First-principles data

ZnO doped to 10^15 cm⁻³ with lithium, grown at 1000 °C in 10^0 bar of hydrogen with the anion chemical potential a fraction 0.8 of the way from the anion-poor to the anion-rich limit, and subsequently annealed at 800 °C was studied in HSE (33% exact exchange) with charged-cell correction (remark: hydrogen from H2 or its compound with the anion, whichever gives it the lower chemical potential), where its acceptor ionization energy equals 0.499 eV.
A (0 0 1)-oriented surface of tetragonal Fe2AlSi3 (iron aluminum silicide) [#129] was studied in DFT-r2SCAN, where its adsorption energy of the undissociated H2 molecule with the r²SCAN meta-GGA equals -0.26 eV.
Within DFT-r2SCAN, rhombohedral Ba2BiInO6 (barium bismuth indium oxide) [#148] is found to have a ΔE_f of -2.14 eV atom⁻¹.
monoclinic Cr3O2Cl2 [#12] was studied in r²SCAN+U+rVV10, where its theoretical band gap equals 1.81 eV.